DFT results

[r2SCAN+rVV10] layered hexagonal (held flat) GaN with Y on 33.3% of the cation sites, clamped to the wurtzite phase's (0001) plane at 0% biaxial strain, one quasi-random Ga32Y16N48 cell (remark: not checked against measurements): energy relative to the wurtzite film = 328.2 meV per formula unit
[r2SCAN] AlN in the flat-layer P6_3/mmc-type hexagonal structure (planarity imposed), with Mg on 25% and Ta on 12.5% of cation sites, ε_xx = ε_yy = -2% referred to the wurtzite phase's (0001) plane, one SQS realization, Al30Mg12Ta6N48 (remark: not checked against measurements): energy relative to the wurtzite film = 379.6 meV per formula unit
[r2SCAN] lanthanum-doped GaN, hexagonal BN-like polymorph with planarity enforced, 16.7% cation-site doping, ε_xx = ε_yy = -2% referred to the wurtzite phase's (0001) plane, one SQS realization, Ga40La8N48 (remark: not checked against measurements): energy relative to the wurtzite film = 433.7 meV per formula unit
[LDA] gallium-doped Al0.75Sc0.25N, hexagonal BN-like polymorph with planarity enforced, 16.7% cation-site doping, ε_xx = ε_yy = +2% referred to the wurtzite phase's (0001) plane, one SQS realization, Al28Sc12Ga8N48 (remark: not checked against measurements): energy relative to the wurtzite film = 169.7 meV per formula unit
[r2SCAN+rVV10] gadolinium-doped GaN, hexagonal BN-like polymorph with planarity enforced, 8.33% cation-site doping, ε_xx = ε_yy = -3% referred to the wurtzite phase's (0001) plane, one SQS realization, Ga44Gd4N48 (remark: not checked against measurements): energy relative to the wurtzite film = 597.7 meV per formula unit
[r2SCAN+rVV10] scandium-doped GaN, hexagonal BN-like polymorph with planarity enforced, 8.33% cation-site doping, ε_xx = ε_yy = 0% referred to the wurtzite phase's (0001) plane, one SQS realization, Ga44Sc4N48 (remark: not checked against measurements): energy relative to the wurtzite film = 514.4 meV per formula unit
[r2SCAN] indium-doped GaN, hexagonal BN-like polymorph with planarity enforced, 33.3% cation-site doping, ε_xx = ε_yy = -2% referred to the wurtzite phase's (0001) plane, one SQS realization, Ga32In16N48 (remark: not checked against measurements): energy relative to the wurtzite film = 586.4 meV per formula unit
[PBEsol] indium-doped AlN, hexagonal BN-like polymorph with planarity enforced, 16.7% cation-site doping, ε_xx = ε_yy = 0% referred to the wurtzite phase's (0001) plane, one SQS realization, Al40In8N48 (remark: not checked against measurements): energy relative to the wurtzite film = 474.0 meV per formula unit
[LDA] flat-layered hexagonal phase of ZnO, with out-of-plane buckling not allowed, lattice-matched in plane to wurtzite (0001), biaxially strained by -3% (remark: not checked against measurements): energy relative to the wurtzite film = 490.4 meV per formula unit
[r2SCAN+rVV10] lanthanum-doped Al0.75Sc0.25N, hexagonal BN-like polymorph with planarity enforced, 16.7% cation-site doping, ε_xx = ε_yy = +1% referred to the wurtzite phase's (0001) plane, one SQS realization, Al28Sc12La8N48 (remark: not checked against measurements): energy relative to the wurtzite film = 264.6 meV per formula unit
[r2SCAN] lanthanum-doped AlN, hexagonal BN-like polymorph with planarity enforced, 8.33% cation-site doping, ε_xx = ε_yy = +1% referred to the wurtzite phase's (0001) plane, one SQS realization, Al44La4N48 (remark: not checked against measurements): energy relative to the wurtzite film = 385.1 meV per formula unit
[r2SCAN+rVV10] lanthanum-doped Al0.67Sc0.33N, hexagonal BN-like polymorph with planarity enforced, 8.33% cation-site doping, ε_xx = ε_yy = +1% referred to the wurtzite phase's (0001) plane, one SQS realization, Al28Sc16La4N48 (remark: not checked against measurements): energy relative to the wurtzite film = 246.6 meV per formula unit
[PBEsol] scandium-doped GaN, hexagonal BN-like polymorph with planarity enforced, 25% cation-site doping, ε_xx = ε_yy = -1% referred to the wurtzite phase's (0001) plane, one SQS realization, Ga36Sc12N48 (remark: not checked against measurements): energy relative to the wurtzite film = 420.7 meV per formula unit
[PBEsol] layered hexagonal (held flat) AlN with Sc on 8.33% of the cation sites, clamped to the wurtzite phase's (0001) plane at +1% biaxial strain, one quasi-random Al44Sc4N48 cell (remark: not checked against measurements): energy relative to the wurtzite film = 266.1 meV per formula unit
[PBEsol] layered hexagonal (held flat) AlN with Lu on 16.7% of the cation sites, clamped to the wurtzite phase's (0001) plane at 0% biaxial strain, one quasi-random Al40Lu8N48 cell (remark: not checked against measurements): energy relative to the wurtzite film = 340.2 meV per formula unit
[r2SCAN+rVV10] magnesium-doped ZnO, hexagonal BN-like polymorph with planarity enforced, 16.7% cation-site doping, ε_xx = ε_yy = -3% referred to the wurtzite phase's (0001) plane, one SQS realization, Zn40Mg8O48 (remark: not checked against measurements): energy relative to the wurtzite film = 379.3 meV per formula unit